Computed values

Formula	Space group	Method	Remark	Energy of mixing from GaN and InN in the F-43m structure [meV/atom]
ordered In0.5Ga0.5N	P-4m2, No. 115	PW91	doubtful: it includes the strain energy of another functional's geometry	48.36